[PBEsol+DMFT] FeSi2 (space group Cmce), vanadium-on-iron substitution (site 2 of 2), site fraction 1/16: largest persistent d-electron local moment in the paramagnet = 0.339 Bohr magnetons, maximum instantaneous local moment of a d shell = 1.737 Bohr magnetons
[LDA] SSbU (space group P4/nmm), Ti_U defect, site fraction 1/8: substitution energy E_sub = 1.0 eV
[r²SCAN] TiSnS2Se2 (space group Cm), neutral S-on-Ti antisite, 36-atom cell (remark: doubtful: the average over energy may be far from the value at the Fermi level itself, and can even change the other way): electronic density of states near the Fermi level (within about 0.4 eV) = 0.153 states/eV per atom
[MACE-MPA-0 (machine-learned potential)] D022-Ni3Ti: softest optical mode frequency at q = 0 (negative if unstable) = 155.6 cm⁻¹